At the G0W0@ωB97X-D3(BJ)//ωB97X-D3(BJ) level, gaseous Ru(allyl)Br(CO)2 (name: (allyl)bromodicarbonylruthenium) (remark: not checked against measurements) shows a BE of occupied level 13 (levels counted from the highest, degeneracies grouped) of 16.6 eV, a BE of occupied level 14 (levels counted from the highest, degeneracies grouped) of 17.3 eV, a BE of occupied level 15 (levels counted from the highest, degeneracies grouped) of 19.3 eV, a BE of occupied level 16 (levels counted from the highest, degeneracies grouped) of 19.6 eV, a BE of occupied level 17 (levels counted from the highest, degeneracies grouped) of 22.3 eV and a BE of occupied level 18 (levels counted from the highest, degeneracies grouped) of 22.6 eV.
According to TASK, In on Si's site near the interface of SiO2 on Si0.75Ge0.25(001) strained to Si (located in Si0.75Ge0.25, interface 1 at a distance of 3.5 Å) (remark: one site in one model; shallow levels aren't counted) has an equilibrium defect charge state across the full band gap of Si0.75Ge0.25 of -1 e.
At the PBEsol (partly with r2SCAN force constants) + T-matrix and Boltzmann transport level, a Mn-on-Zn substitution (Mn_Zn) in ZnInGaO4 (space group R3m, rhombohedral) (modeled as ordered, defect of charge +1 with 4 unpaired spins, ignoring phonon scattering by free carriers, mean over all directions) (remark: the same calculation in r2SCAN missed its lab check on dopants that give free carriers; the defect's scattering is probably a little low; leaves out scattering by the defect's spin or reorientation; the real, disordered material conducts heat much less well) shows a κ_lat(300 K) at a defect concentration of 1×10¹⁷ cm⁻³ of 22.7 W/m·K, a phononic thermal conductivity at 300 K with 1 × 10¹⁸ defects per cubic centimeter of 22.7 W/m·K, a lattice thermal conductivity (LTC) with 1 × 10^19 defects/cm^3 at T = 300 K of 22.4 W/m·K, a κ_L at 300 K with 1 × 10²⁰ defects/cm³ of 20.4 W/m·K and a phonon thermal conductivity at 300 K and a defect density of 1 × 10²¹ cm⁻³ of 14.0 W/m·K.
According to r2SCAN+rVV10, wurtzite GaN alloyed with Zn and Si at 8.33% and 8.33% of the cation sites, respectively (0% biaxially strained (0001) film, disorder represented by a single Ga40Zn4Si4N48 SQS, concerted polarization flip through the flat-layered hexagonal structure) has a mean displacement of the anion sublattice relative to the cation sublattice of 1.272 Å and an anion effective charge Z_eff averaged over its displacement of -2.97 e.
According to r2SCAN molecular dynamics, the recoil ejection of Br from the surface of hydroxylated monoclinic HfO2(001), with 7.6 bridging OH per nm², then modified (OH replaced by Br: 3.8 per nm²) (Br sitting 0.87 Å below the top atom, 2-fold coordinated to substrate Hf, one run after a 6.37 eV kick straight out along the normal, lateral cell area 1.06 nm², 0 K) (remark: the fragment may still share charge with the slab where its flight was stopped) has an instantaneous restoring force experienced by Br at time 13.3 fs of 2.05 eV/Å, an instantaneous restoring force experienced by Br at time 28.3 fs of 2.24 eV/Å, an instantaneous restoring force experienced by Br at time 43.3 fs of 1.93 eV/Å, an instantaneous restoring force experienced by Br at time 61.3 fs of 1.51 eV/Å, an instantaneous restoring force experienced by Br at time 82.3 fs of 1.12 eV/Å and an instantaneous restoring force experienced by Br at time 106.3 fs of 0.79 eV/Å.
According to r2SCAN+rVV10//rev-vdW-DF2, the reaction Ta(CH3C(CH2)(CH3)N)* → Ta* + CH3C(CH2)(CH3)N* on Si-terminated TaSi2(10-12) precovered with 15.7 Si per nm² (1.53 nm² cell) (remark: this method puts whole depositions too far uphill; the surface itself rearranges; the layer rearranges into a lower form than its reference; an adsorbed state may be short-lived; the layer has a lower arrangement that the search missed; the layer is metastable) has a reaction energy at infinite separation of the adsorbed species of 0.51 eV.
At the PBEsol ΔSCF on HSE06 geometries level, a Ga atom (bonded to 4 N at 1.85 to 1.99 Å; 2.5 Å from the defect's centre; 1.6 Å into the GaN from the interface at the N face (000-1) of GaN) at a Si dangling bond (backed by three N) (charge +1; 0.6 Å into the amorphous Si3N4 from the interface at the N face (000-1) of GaN) in a stack of Si3N4 on the polar faces of GaN (remark: atoms' shifts narrowly missed their lab check; one small model of the interface) shows a Ga 2p core-level shift relative to the same atom in the defect-free structure of 0.84 eV, an initial-state component of the Ga 2p CLS vs. the same atom in the defect-free cell of 0.95 eV and a screening part of the defect-induced Ga 2p core-level shift (same atom, with vs. without the defect) of -0.11 eV.
At the harmonic transition-state theory on rev-vdW-DF2 level, the reaction TiF4* → TiF3* + F* on Al-terminated γ-TiAl(110) precovered with 3.7 CH3CH(CH2)CH3 per nm² (1.37 nm² cell) (remark: this method missed its lab check on clean surfaces' barriers; the surface itself rearranges; may include a further rebuilding of the surface; any barrier to entering the layer is left out; may be too fast, as any rise to the separated fragments isn't counted) shows a common logarithm of the reaction probability per surface collision from the gas phase at 300 °C, layer blocking not included of 0.0.
At the r2SCAN on r2SCAN+rVV10 geometries level, a surface Cu atom (bonded to H and O; 1.1 Å below the adsorbate-free surface's top heavy atom; one of 3 alike) beside reacted trisilylamine (split into H8NSi3 (on Cu and O) and H (on Cu)) on clean Cu2O(111) (areal coverage of 0.81 per square nanometer) (remark: another termination may be more stable; the surface is metastable, as it has a lower form; other products may be lower) shows a ground-state Bader charge of Cu of 0.38 e, a Bader charge on Cu in the core-hole state, including the charge of the hole of 0.91 e and a CLS_max − CLS_min for Cu 2p3/2 over like atoms (initial state) of 0.22 eV.
According to harmonic transition-state theory on RPBE//rev-vdW-DF2, the reaction SiH3CH3* → SiH2CH3* + H* on Ru/Si-terminated CsCl-type RuSi(110) precovered with 6.2 CO per nm² (0.97 nm² cell) (remark: it may split as it lands) has a log10 of the forward rate constant in s⁻¹ at 200 °C of 6.2, a log10 of the forward rate constant in s⁻¹ at 300 °C of 7.4 and a log10 of the forward rate constant in s⁻¹ at 400 °C of 8.3.
According to r2SCAN on HSE06 geometries, a Ga–F defect pair (Ga_Si–F_C) in 4H-SiC (4H polytype, charge +1, spin 1/2, on the hexagonal site of Si and the quasi-cubic site of C, about C1 symmetry, nucleus: Si with 3 C at 1.85 to 1.86 Å, with the most spin) (remark: this charge is never the stable one; the isotropic part lacks core polarization) has an isotropic part of the ²⁹Si hyperfine tensor of -308 MHz and a silicon-29 dipolar hyperfine coupling constant (A∥ − A_iso)/2 of -56.4 MHz.
According to r2SCAN molecular dynamics, the recoil ejection of SiH from the surface of initially bare Si(111), with adatoms and rest atoms (2×2), then modified (added H: 1.3 per nm²) (kick along the outward normal to the group SiH as a whole, which has 3 Si-Si bonds to the surface and whose Si lies 1.49 Å below the highest atom, 1.54 nm² cell at 0 K, one trajectory after a recoil of 9.114 eV) has a ΔE_pot at 7.05 fs of 1.01 eV, a ΔE_pot at 14.73 fs of 3.26 eV, a ΔE_pot at 23.81 fs of 5.16 eV, a ΔE_pot at 35.09 fs of 6.03 eV, a ΔE_pot at 50.49 fs of 6.56 eV and a ΔE_pot at 70.29 fs of 7.42 eV.